We ran HSE on a (010)-oriented NaNiO2 surface [P21/c] (9.0 Å slab) and found that its calculated E_g is 1.76 eV.

We ran HSE on Rb2PdHg2Cl8 [C2/m] and found that its calculated widest gap in the density of states around E_F is 3.516 eV and its calculated occupied-unoccupied gap is 3.516 eV.